Calculated properties

RPBE ΔSCF on r2SCAN+rVV10 geometries gives a surface Al atom (bonded to 6 Ni and 4 Al, and to C of the adsorbate; level with the adsorbate-free surface's top heavy atom; one of 2 alike) beside reacted CF2 (split into CF (on Al and Ni) and F (on Al)) on bare NiAl(110) (coverage 1.08 per nm²) (remark: its lab check passed, but had no case like this; its calibration, in a metal, may not carry over; other products may be lower) a BE(Al 2p3/2) relative to the Fermi edge with single-line experimental calibration of 72.53 eV.
HSE06 predicts that the fluorine-on-oxygen substitutional defect in amorphous indium-gallium-zinc oxide (In:Ga:Zn molar ratio of 3:2:1) (at an O site originally bonded to Ga at 1.88 Å, Zn at 2.15 Å, In at 2.17 Å, Ga at 2.25 Å, Fermi level at the conduction band minimum, against ½F2 and ½O2) (remark: a learned potential made the glass; not checked against measurements; one site in one model) has a defect formation energy E^f[X^q] for q = +1 of -0.96 eV and a defect formation energy E^f[X^q] for q = -1 of -0.14 eV.
r2SCAN with a full core hole gives an O atom (neighbours Ga at 1.93 Å (which has 6 O), In at 2.16 Å (5 O), In at 2.19 Å (5 O)) in amorphous-phase InGaZnO4 (melt-quench model no. 4, without defects, 1 eV smearing, energy calibration from the experimental ZnO peak position) (remark: such values missed their lab check; a learned potential made the glass) a X-ray absorption onset E_onset at the O K edge (0.25 Mb criterion) of 531.48 eV, a center of gravity of the O K-edge absorption from 528 to 548 eV of 538.26 eV, an O K-edge NEXAFS peak position (1st of 3) of 532.8 eV, an absorption peak position E_peak at the O K edge (peak 2 of 3) of 534.5 eV and an oxygen K-edge NEXAFS peak position (3rd peak out of 3) of 538.8 eV.
rev-vdW-DF2 gives the band of the antisymmetric Mo-Cl stretch of Cl bonded to Mo (one mode per cell) at the reacting site before the step O-MoCl4* + H2O → O-MoCl3(OH)* + HCl (earlier: MoCl5 binds at O-H and loses Cl as HCl) on SiO2(101) (α-cristobalite, 4.9 single silanols/nm²) (1.6 nm² surface cell) (remark: such values missed their lab check in r2SCAN+rVV10; less sure, as it couples to atoms that were held) a band position (harmonic approximation) of 421 1/cm.
r2SCAN+rVV10 predicts that the reaction Zr-O + H2 → Zr-H + H-O of one molecule with one Zr-O bond in vitreous ZrO2 (for one 2.07 Å Zr–O bond chosen for its low-energy transition state, attacked Zr coordinated by 6 O, leaving O by 3 Zr, Zr–O–Zr angles 126° and 129° to that bond) (remark: a learned potential made the glass; other bonds change too; the attacked bond doesn't fully break; a higher saddle may lie on the way) has a zero-point vibrational energy (ZPVE) correction to the saddle-point energy relative to the free molecule and the gas-free glass of 0.12 eV.
ωB97M-V//ωB97X-D3(BJ) gives the gas-phase dissociative electron attachment e⁻ + InMe2(OtBu) → InMe2 + OtBu⁻ (remark: not checked against measurements) a minimum energy thermochemically required for the reaction at 0 K of 1.71 eV.
ωB97X-D3(BJ) predicts that the transition state of the gas-phase ligand exchange WCl5 + Zn(C2H5)2 → W(C2H5)Cl4 + Zn(C2H5)Cl (doublet path) has a breaking tungsten–chlorine bond distance of 2.32 angstrom, a Mayer bond order (MBO) of the W–Cl bond being broken of 1.02, a breaking zinc–carbon bond distance of 1.97 angstrom, a Mayer bond order (MBO) of the Zn–C bond being broken of 0.94, an interatomic distance R(W-C) of the incipient bond of 3.71 angstrom and a MBO of the forming W–C bond of 0.05.
harmonic transition-state theory on rev-vdW-DF2 gives the reaction Ru(cod)(CO)* → Ru(CO)* + cod* on Ru(0001) (cod: 1,5-cyclooctadiene) (remark: this method missed its lab check on barriers; the barrier may be too low, as DFT didn't follow the whole path; DFT didn't follow the whole path) a log10 k_fwd (s⁻¹) at 200 °C of 1.2, a log10 k_fwd (s⁻¹) at 300 °C of 3.3, a log10 k_fwd (s⁻¹) at 400 °C of 4.7 and a base-10 logarithm of the per-site reverse rate constant in s⁻¹ at 300 °C and unit coverages of 4.3.
r2SCAN predicts that a hydrogen interstitial next to a vacant nitrogen site in hexagonal boron nitride (experimental lattice parameters, charge state 0, Cs symmetry) has a H-B bond distance at the defect site of 1.179 angstrom and a net integrated spin magnetization of 0 μB.
PBEsol gives tetragonal (P42/nmc) ZrO2 with Sc on 9.38% of the cation sites and V on 9.38% of the cation sites (stress-free, one quasi-random Zr26Sc3V3O64 cell) (remark: not checked against measurements; the cell is held, and may deform if free) a mean electronic dielectric constant of 5.71.
r2SCAN with semicore states gives an O atom (bonded to 3 In and 1 Zn at 1.97 to 2.39 Å) in amorphous InZnO_x (In/Zn = 5/1) (quenched sample no. 1, free of defects) (remark: such values missed their lab check; a learned potential made the glass) a C_Q (e²qQ/h) of ¹⁷O of -2.61 MHz.
r2SCAN+rVV10//rev-vdW-DF2 gives RhCl3* on Rh(111) (remark: the same calculation in rev-vdW-DF2 missed its lab check; some starts fell apart, so it may be short-lived; the slab's lower magnetic state isn't used) an adsorption energy E_ads (negative = bound) of -5.32 eV and a formation energy with Rh(s), HCl(g) and H2(g) as reference states of -2.71 eV.
ωB97X-D3(BJ) predicts that the protonolysis reaction SiF4(g) + HI(g) → SiF3I(g) + HF(g) has a reaction entropy ΔSr (298 K, 1 bar) of 11.5 J/(mol K) and a ZPE correction to ΔH_rxn of 4.5 kJ/mol.
r2SCAN gives the (111) facet of NbC (niobium monocarbide) in Fm-3m (outermost Nb atom on one side of a stepped slab, thickness 15.5 Å, in-plane cell 6.34 Å × 6.34 Å, cell angle 60°) a Bader charge of 1.50 e and a d_min(Nb-C) of 1.977 angstrom.
LDA gives polar orthorhombic (Pca21) Hf0.75Zr0.25O2 with uncompensated vacancies on 3.12% of the O sites (stress-free, one quasi-random Hf24Zr8O62 cell, single domain, axis 1 the long one and 3 along the polarization as counted from fluorite) (remark: not checked against measurements) a piezoelectric coefficient e33 of -1.90 C/m2, a piezoelectric coefficient e31 of -1.16 C/m2, a piezoelectric coefficient e32 of -1.43 C/m2, a piezoelectric coefficient e15 of -0.15 C/m2 and a piezoelectric coefficient e24 of 0.71 C/m2.
r2SCAN predicts that vacancy-mediated silver diffusion in Re (rhenium) in P63/mmc (substitutional on the Re site, paired with V_Re) has a Bader charge of Ag in the lowest-energy configuration of -0.33 e, a local magnetic moment on Ag in the most stable configuration of 0.0 μB, a relaxation volume Ω_rel of the lowest-energy state of -3.5 Å^3 and a shortest Ag-Re distance in the lowest-energy state of 2.73 angstrom.
PBE0-D3(BJ)//ωB97X-D3(BJ) gives the gas-phase dissociation ScI2 → ScI + I (remark: not checked against measurements; a ground state's spin is unsure) a ΔE_diss(0 K) of 3.62 eV.
r2SCAN+rVV10 predicts that MoO2Cl2 adsorbed on a full inhibitor layer of acetylacetone (enol) (bound by Hacac → C5H7O2* + ½ H2; 2.7 per nm²), less one molecule per cell, on pristine W(110) (surface cell area 1.48 nm²) has a shortest adsorbate–surface O–W distance (O of the adsorbate, W of the surface) of 2.05 angstrom, a shortest adsorbate–surface Mo–W distance (Mo of the adsorbate, W of the surface) of 2.54 angstrom, a z-position of the precursor Mo relative to the top heavy atom of the undisturbed layer of -1.3 angstrom and a q_Bader of the adsorbed molecule of -2.55 e.
r2SCAN + a Boltzmann size-effect model gives YAu2 in I4/mmm ((101) single crystal, in-plane transport perpendicular to [010], fully diffuse surface scattering (p = 0)) (remark: not checked against measurements; its bulk resistivity comes from a calculation that missed its lab check) a thin-film resistivity at 295 K and 5 nm thickness of 22.3 uOhm cm, a thin-film resistivity at 295 K and 10 nm thickness of 16.1 uOhm cm and a thin-film resistivity at 295 K and 20 nm thickness of 12.8 uOhm cm.
r2SCAN gives a carbon substitutional on silicon next to a boron substitutional on silicon in β-silicon nitride (charge +1, Cs symmetry, local vibrational mode: the 2nd highest of 4 found about its light atoms) (remark: further local modes may be missing) a change in harmonic wavenumber when the defect's carbon-12 atom is replaced by carbon-13 of -28.6 1/cm.
HSE06 gives a ruthenium substitutional on hafnium in monoclinic hafnia in P21/c (charge +2, spin 1, about C1 symmetry, nucleus: O with 1 Ru at 2.02 Å and 3 Hf at 2.19 to 2.31 Å, 2.02 Å from the atom with the most spin) a smallest-magnitude principal value of the ¹⁷O hyperfine tensor of -3.43 MHz, a ¹⁷O A-tensor eigenvalue of intermediate magnitude of 6.03 MHz, a ¹⁷O principal hyperfine coupling constant (largest in magnitude) of -11.4 MHz and a core-polarization contribution to the ¹⁷O isotropic hyperfine coupling constant of 2.54 MHz.
PBEsol gives the Σ75 (7-51)[11-2] symmetric tilt grain boundary in fcc Cu (remark: the same calculation in r2SCAN missed its lab check) a grain-boundary energy, γGB of 0.738 J m⁻².
scalar-relativistic LDA predicts that a free pair of neutral cesium and lanthanum atoms (lowest electronic state found, classical scattering, repulsive part of the potential, vs. center-of-mass energy) (remark: not checked against measurements) has a MTCS at 100 eV of 6.74 Å², a MTCS at 300 eV of 4.07 Å², a MTCS at 1000 eV of 2.17 Å² and a MTCS at 3000 eV of 1.14 Å².
CCSD(T)//PBE0-D3(BJ) gives the gas-phase reaction SiH2Br2 + HF → SiH2FBr + HBr a reaction enthalpy at 298 K of -47.7 kJ/mol.
RPBE//r2SCAN+rVV10 predicts that the reaction AlI2* + F* + HI(g) → AlI3* + HF(g) at a top Al atom (originally bonded to 4 F and 2 O) on amorphous form of AlOF (after surface restructuring, in a cell of 1.39 nm²) (remark: not checked against measurements; a state may be metastable; one site of one small amorphous model) has a ΔE_rxn for the ligand-uptake step of 1.78 eV.
optB88-vdW//rev-vdW-DF2 predicts that IrBr3 (iridium(III) bromide) in C2/m (remark: not checked against measurements; has imaginary modes) has a harmonic ΔG of formation from Ir(s) + Br2(g) at 200 °C and 1 bar Br2 of -0.251 eV per atom, a harmonic ΔG of formation from Ir(s) + Br2(g) at 300 °C and 1 bar Br2 of -0.188 eV per atom and a harmonic ΔG of formation from Ir(s) + Br2(g) at 400 °C and 1 bar Br2 of -0.126 eV per atom.
r2SCAN gives a Ga atom (neighbours O at 1.86, 1.88, 1.89 and 1.92 Å; nearest metal Ga at 2.99 Å; 3.99 Å from the defect) at an O vacancy holding one H (charge 0; as H on metal; the missing O was bonded to 3 Ga; nearest metals Ga at 1.2 Å, Ga at 1.8 Å, Ga at 2.5 Å, Ga at 3.1 Å and Ga at 3.2 Å) in amorphous Ga2O3 (remark: not checked against measurements; a learned potential made the glass; this method's Ga and In couplings were 30 to 70% too small in two measured radicals; the isotropic part lacks core polarization; this form is never the stable one in HSE06) an A_iso(⁶⁹Ga) of 42.5 MHz, a ⁶⁹Ga hyperfine tensor principal component with the smallest absolute value of 40.2 MHz, an intermediate-magnitude ⁶⁹Ga A-tensor principal component of 41.1 MHz and a largest-magnitude principal value of the ⁶⁹Ga hyperfine tensor of 46.1 MHz.
HSE06 predicts that a copper substitutional on silicon in zincblende Ge0.5Si0.5 (remark: less sure for a partly filled d or f shell; a lower state may be missing; this method missed its lab check) has an acceptor ionization energy (0/−) of 0.33 eV and a (0/−) CTL below the CBM of 0.76 eV.
rev-vdW-DF2 predicts that CO adsorbed on Si-terminated hexagonal MoSi2(10-11) (remark: this method missed its lab check on binding energies) has a Gibbs adsorption energy within the harmonic approximation at 200 °C and 10 Pa of -0.23 eV, a Gibbs adsorption energy within the harmonic approximation at 300 °C and 10 Pa of 0.01 eV and a Gibbs adsorption energy within the harmonic approximation at 400 °C and 10 Pa of 0.24 eV.
HSE06 ΔSCF on r2SCAN geometries predicts that an O atom (neighbours Ga at 1.84 Å (which has 4 O), Zn at 1.90 Å (3 O), Zn at 1.93 Å (4 O); 2.49 Å from the defect) at an O vacancy holding one H (charge +1; as H on metal; the missing O was bonded to 1 Ga and 3 Zn; nearest metals Zn at 1.5 Å, Zn at 2.1 Å, Zn at 2.1 Å, Ga at 2.4 Å and Zn at 3.4 Å) in amorphous GaZnO_x (Ga/Zn = 1/5) (remark: not checked against measurements; a learned potential made the glass; without the cell's charged background, about 0.2 eV higher per unit of positive charge) has an O 1s XPS binding energy shift vs. the mean over O atoms in the defect-free film of 0.11 eV.
ωB97M-V//ωB97X-D3(BJ) predicts that the gas-phase dissociative ionization e⁻ + Hf(MeCp)2(OMe) → Hf(MeCp)2⁺ + OCH3 + 2 e⁻ (remark: not checked against measurements) has a minimum energy thermochemically required for the reaction at 0 K of 10.18 eV.
LAK on r2SCAN geometries predicts that an H atom (neighbours Zn at 1.67 Å (which has 3 O), In at 1.81 Å (4 O); nearest O at 2.27 and 2.60 Å) at an O vacancy holding two H (charge +1; as two H on metals; the missing O was bonded to 1 In and 3 Zn; nearest metals Zn at 1.8 Å, Zn at 2.1 Å, In at 2.1 Å, Zn at 2.6 Å and Zn at 3.5 Å) in In-Ga-Zn oxide (amorphous, 1:1:2 metal atomic ratio) (remark: a learned potential made the glass; this form is never the stable one in HSE06) has a Fermi contact term of the ¹H hyperfine interaction of 310 MHz, an A_min(¹H) (hyperfine principal value of smallest magnitude) of 306 MHz, a principal value of A(¹H) with the second-largest magnitude of 308 MHz and a principal hyperfine parameter Aii of ¹H (largest in magnitude) of 316 MHz.